{"formula": "α-cristobalite SiO2(101) surface with 4.9 single silanol groups per nm²", "case": "band of the Si-C stretch of CH3 bonded to Si (mixed with the skeletal bend at Si bonded to C, two N and O; one mode per cell) at the reacting site after the step O-H* + SiMe2(NMe2)2 → O-SiMe(NMe2)2* + CH4, simulation cell of 1.6 nm²", "xc": "DFT (PBEsol)", "remark": "such values missed their lab check in r2SCAN+rVV10; the product may have lower forms", "wave number (harmonic) [1/cm]": 750}
{"formula": "Si(001)-2×1 with adsorbed H on all spectator sites", "case": "band of the twist of SiH2 bonded to two Si (one mode per cell) at the reacting site before the step Cl* + H* → HCl(g) (with both atoms from the first of two neighbouring top atoms that aren't dimerised (SiH-Cl and SiH-H); each site atom also has an outer H), simulation cell of 2.4 nm²", "xc": "r²SCAN+rVV10", "wave number (harmonic) [1/cm]": 601, "harmonic band position after H → D exchange [1/cm]": 426}